Simulation summary

MS1 run on trigonal Ca2Au2PBi (space group P3m1), at 4 GPa finished: theoretical band gap = 0.0 eV
evGW0@r²SCAN run on tetragonal Na2SrSbF (space group P4/mmm) finished: theoretical band gap = 2.2 eV
HISS run on orthorhombic SrZrO3 (space group Pnma) finished: theoretical band gap = 6.2 eV
DFT-LDA run on antifluorite Mg2Si, +3% shear strain between [001] and [110] (remark: doubtful: the gap is so narrow that the bands may be crossed or inverted) finished: theoretical band gap = 0.0 eV [observed: unstrained Mg2Si (cubic, Fm-3m): band gap = 0.77 eV]
HSE03 run on LaAuGa2 (space group R-3m) finished: theoretical band gap = 0.0 eV
GGA-PBEsol run on orthorhombic TiGe (space group Immm) finished: theoretical band gap = 0.0 eV
HSE run on rhombohedral TiZr5C3 (space group R3), on the lattice of TiTa5C3 finished: theoretical band gap = 0.0 eV
HSE run on orthorhombic PtIrNi2Al4 (space group Pmm2) finished: theoretical band gap = 0.0 eV